Simulation summary

Calculations on amorphous La59Ti41 oxide with r2SCAN+rVV10 (remark: a learned potential made the glass; this method failed its lab check; its conductivities tend to be low) yield an Allen-Feldman thermal conductivity at 300 K of 0.776 W/m-K and a thermal diffusivity coefficient at 300 K of 0.340 mm²/s. Calculations on 54.5HfO₂–20.1La₂O₃–9.7Al₂O₃–15.6ZrO₂ glass (mol%) with r2SCAN+rVV10 (remark: a learned potential made the glass; this method failed its lab check; its conductivities tend to be low) yield an Allen-Feldman thermal conductivity at 300 K of 0.780 W/m-K and a thermal diffusivity coefficient at 300 K of 0.331 mm²/s. Calculations on Sb₄₀Ge₆Te₅₄ glass with r2SCAN+rVV10 (remark: a learned potential made the glass; this method failed its lab check; its conductivities tend to be low) yield an Allen-Feldman thermal conductivity at 300 K of 0.152 W/m-K and a thermal diffusivity coefficient at 300 K of 0.132 mm²/s. With r2SCAN+rVV10, we obtain for N₅₄Si₄₆ glass (mass density 2.994 g cm⁻³) (remark: a learned potential made the glass; this method failed its lab check; its conductivities tend to be low) an Allen-Feldman thermal conductivity at 300 K of 1.44 W/m-K and a thermal diffusivity coefficient at 300 K of 0.697 mm²/s.